First-principles data

Calculations on Na2CuMnI6 (R3, #146) with r2SCAN+U+rVV10 yield an energy of formation of -0.79 eV/atom.
Calculations on VCr2C2 (Cmcm, #63) with r2SCAN meta-GGA yield an energy of formation of -0.17 eV/atom.
Calculations on La2GaGe6 (C2/m, #12) with r2SCAN meta-GGA yield an energy of formation of -0.51 eV/atom.
With r2SCAN+rVV10, we obtain for Tl2Bi2NpS6 (C2/m) an energy of formation of -0.85 eV/atom.
Calculations on TiTaMo (C2/m) with r2SCAN meta-GGA yield an energy of formation of -0.13 eV/atom.
Calculations on Ag2Au2Zn5 (C2/m) with r2SCAN meta-GGA yield an energy of formation of -0.08 eV/atom.
Calculations on Rb2NaTiOF5 (I4mm, #107) with r2SCAN meta-GGA yield an energy of formation of -3.31 eV/atom.
Calculations on BaVF5 (P212121, #19) with r2SCAN+U yield an energy of formation of -3.68 eV/atom.
With r2SCAN meta-GGA, we obtain for Pt6Zn8Ga (R-3, #148) an energy of formation of -0.49 eV/atom.
Calculations on Y3CTe2 (C2/c, #15) with r2SCAN+rVV10 yield an energy of formation of -1.21 eV/atom.
Calculations on Yb2Cu2O5 (Pna21, #33) with r2SCAN meta-GGA yield an energy of formation of -2.24 eV/atom.
With r2SCAN+rVV10, we obtain for NaAt·2H2O (P-1, #2) an energy of formation of -1.12 eV/atom.
Calculations on Pt7Al (Fm-3m, #225) with r2SCAN meta-GGA yield an energy of formation of -0.35 eV/atom.
With r2SCAN+rVV10, we obtain for Ba2InTiTe5 (Cmc21, #36) an energy of formation of -1.28 eV/atom.
With r2SCAN+U, we obtain for KCeTiO4 (P4/nmm, #129) an energy of formation of -3.28 eV/atom.
Calculations on Ra3Ni2H12 (P-3m1, #164) with r2SCAN meta-GGA yield an energy of formation of -0.35 eV/atom.
Calculations on Mg2Pd6Te (P-62m, #189) with r2SCAN meta-GGA yield an energy of formation of -0.43 eV/atom.
With r2SCAN meta-GGA, we obtain for LaMgGa (P-62m, #189) an energy of formation of -0.55 eV/atom.
Calculations on KBa2PaS5 (Immm, #71) with r2SCAN+rVV10 yield an energy of formation of -2.06 eV/atom.
Calculations on AlRu2O6 (P321, #150) with r2SCAN meta-GGA yield an energy of formation of -1.70 eV/atom.
Calculations on Rb2BaNp2S7 (I4/mmm, #139) with r2SCAN+rVV10 yield an energy of formation of -1.68 eV/atom.
With r2SCAN meta-GGA, we obtain for Hf4GaGe7 (I-4m2, #119) an energy of formation of -0.50 eV/atom.
Calculations on V3S (P42/nbc, #133) with r2SCAN meta-GGA yield an energy of formation of -0.63 eV/atom.
With r2SCAN meta-GGA, we obtain for LaTiTeO6 (P312) an energy of formation of -2.55 eV/atom.
With r2SCAN+rVV10, we obtain for LiCdPSe4 (I-4) an energy of formation of -0.57 eV/atom.
With r2SCAN+U, we obtain for NiFe3V2(PO4)6 (P1, #1) an energy of formation of -2.22 eV/atom.
With r2SCAN meta-GGA, we obtain for La4RhGe (C2/c, #15) an energy of formation of -0.63 eV/atom.
With r2SCAN meta-GGA, we obtain for Ag2BiO3 (Pnn2, #34) an energy of formation of -0.64 eV/atom.
With r2SCAN+U, we obtain for Zn3Mn2Ta6O20 (P1, #1) an energy of formation of -2.75 eV/atom.
With r2SCAN+rVV10, we obtain for MgCdI4 (R-3m) an energy of formation of -0.96 eV/atom.
Calculations on Cu3Au4In (I4/mmm, #139) with r2SCAN meta-GGA yield an energy of formation of -0.08 eV/atom.
Calculations on CsCuScS3 (Cmcm, #63) with r2SCAN meta-GGA yield an energy of formation of -1.42 eV/atom.